ordered Hf0.4Zr0.2Ti0.4OsIrAl (C2), (123) slab by r²SCAN (remark: may be polar) => surface energy 2.72 J/m²
GdBi23Se30S6 (Cm) by r2SCAN+rVV10 => formation energy -0.43 eV per atom
Y3SbO7 (Cmcm) by r²SCAN => volume 13.2 Å³ per atom
ZnMo2O4 (Pmma) by r2SCAN+U => formation energy -1.74 eV per atom
Zn2Ni3O8 (R-3m) by r2SCAN+U => calculated band gap 0.06 eV
Hf6Nb2C7 (Fm-3m) by r²SCAN => volume 12.8 Å³ per atom
Pt2ZnAl (I4/mmm), (114) slab by r2SCAN+rVV10 => work function 4.55 eV
Fe2CoGe (Cmcm) by r²SCAN => shear modulus 51 GPa, Young's modulus 137 GPa
Mg16ReSb7N24 (Pm), (10-1) slab by r²SCAN => surface energy 1.29 J/m²
Ag2Ge13O24 (P21/c) by r²SCAN => formation energy -1.64 eV per atom
MgCdHfTe4 (I-4) by r2SCAN+rVV10 => volume 35.3 Å³ per atom
VRu3 (P63/mmc), (30-31) slab by r²SCAN => surface energy 2.75 J/m²